{"compound": "Y2GaGe6", "space_group": "C2/m", "system": "spin-restricted", "method": "r²SCAN", "shear modulus [GPa]": 33.1, "Young's modulus [GPa]": 87.2}
{"compound": "Zr2ZnIn3", "space_group": "Cmmm", "method": "r²SCAN", "shear modulus [GPa]": 56, "Young's modulus [GPa]": 141}
{"compound": "hexagonal NiTe", "method": "r²SCAN+rVV10", "shear modulus [GPa]": 36, "Young's modulus [GPa]": 98}
{"compound": "Zn(OH)2", "space_group": "P212121", "method": "r²SCAN+rVV10", "shear modulus [GPa]": 16, "Young's modulus [GPa]": 45}
{"compound": "L21 Co2FeGa", "method": "r²SCAN", "shear modulus [GPa]": 105, "Young's modulus [GPa]": 269}
{"compound": "ZrCuGe2", "space_group": "P4/nmm", "method": "r²SCAN", "shear modulus [GPa]": 79, "Young's modulus [GPa]": 196}
{"compound": "Lu3Rh2In3", "space_group": "P-62m", "method": "r²SCAN", "shear modulus [GPa]": 42, "Young's modulus [GPa]": 111}
{"compound": "ZnGaAlO4", "space_group": "Imma", "method": "r²SCAN", "shear modulus [GPa]": 98, "Young's modulus [GPa]": 253}
{"compound": "YNi4P3", "space_group": "P4/mmm", "method": "r²SCAN", "shear modulus [GPa]": 80, "Young's modulus [GPa]": 208}
{"compound": "Cu27Ag13", "space_group": "P1", "method": "r²SCAN", "shear modulus [GPa]": 35, "Young's modulus [GPa]": 95}
{"compound": "CdZn3Se4", "space_group": "P-43m", "method": "r²SCAN", "shear modulus [GPa]": 25, "Young's modulus [GPa]": 65}
{"compound": "Co2CuGe2", "space_group": "P-6m2", "method": "r²SCAN", "shear modulus [GPa]": 56, "Young's modulus [GPa]": 148}
{"compound": "BiGeTe3", "space_group": "R-3", "method": "r²SCAN+D4", "shear modulus [GPa]": 13, "Young's modulus [GPa]": 32}
{"compound": "B1 TaC", "experiment": "shear modulus = 221 GPa, Young's modulus = 560 GPa", "method": "r²SCAN+rVV10", "shear modulus [GPa]": 236, "Young's modulus [GPa]": 576}
{"compound": "WAlGe", "space_group": "P3212", "method": "r²SCAN", "shear modulus [GPa]": 127, "Young's modulus [GPa]": 312}
{"compound": "Ti2Ni3Si", "space_group": "P63/mmc", "method": "r²SCAN", "shear modulus [GPa]": 108, "Young's modulus [GPa]": 275}